Calculations on Ga4InAs2Sb3 (Imm2, no. 44) with r2SCAN yield an E_form of -0.28 eV per atom.
With HSE06, we obtain for NaCu2VS4 (P-42m, no. 111) a volume of 25.4 A^3/atom.
With MACE-MPA-0 (machine-learned potential), we obtain for Cr5Ni3 (Cmmm, no. 65) a wavenumber of the lowest-lying optical phonon at the Brillouin zone centre (negative if imaginary) of 96.94 cm⁻¹.
With r2SCAN, we obtain for TaNb11 (Immm, no. 71) (+1% biaxial strain in (010), no Poisson relaxation) a calculated E_g of 0.00 eV.
Calculations on C12H10Cl2ZnN2O4 (P-1) (on the lattice of C12H10Cl2HgN2O4) with rVV10 (remark: doubtful) yield an electron effective mass m* of 5.33 m0.
Calculations on NdScOS2 (P4/nmm, no. 129) with HSE06 yield a calculated E_g of 0.00 eV.
With PBEsol, we obtain for Nb3Cu (Pm-3n, no. 223) a volume of 16.2 A^3/atom.
Calculations on Fe2InSi (P4/mmm) (on the lattice of Fe2AlSi) with r2SCAN+SOC yield a density of states within about 0.2 eV of the Fermi energy of 0.691 states/eV per atom, a largest local spin magnetic moment μ_spin of 0.193 μ_B and a largest absolute orbital contribution to an atom's magnetic moment of 0.007 μ_B.
Calculations on Bi2Ge2Se7 (C2/m, no. 12) with LDA (remark: doubtful: it relaxed to a cell whose proportions differ from the given one's by over 8%) yield a volume of 28.8 A^3/atom.
Calculations on Zn8SeTe7 (Pmm2, no. 25) with r2SCAN yield an electron effective mass m* of 0.13 m0.
With OFR2, we obtain for VW7 (P4/mmm, no. 123) a volume of 15.4 A^3/atom.
With r2SCAN, we obtain for Ba3SrRh2O9 (P-3m1, no. 164) a density of states within about 0.4 eV of the Fermi energy of 0.344 states/eV per atom, a spin polarization around the Fermi energy of -93.31 % and a largest local spin magnetic moment μ_spin of 1.102 μ_B.
With r2SCAN, we obtain for AlB3As4 (R3m, no. 160) an E_form of -0.06 eV per atom.
With MGGAC, we obtain for C5H8Cl8Ta2O5 (P21/c, no. 14) a calculated E_g of 3.44 eV.
Calculations on N (Pa-3, no. 205) with r2SCAN+D3(BJ) (remark: doubtful) yield a mean nearest-neighbour distance of 1.106 Å.
Calculations on BaRuN3 (Cmcm, no. 63) with MACE-MPA-0 (machine-learned potential) yield a bulk modulus K of 76 GPa.